Calculated properties

At the r²SCAN+rVV10 level, tetragonal (P42/nmc) ZrO2 with Tm on 6.25% of the cation sites and compensating vacancies on 1.56% of the O sites (stress-free, one quasi-random Zr30Tm2O63 cell) shows a mean BEC of Tm of 3.98 e, a mean BEC of Zr of 5.42 e and a mean BEC of O of -2.71 e.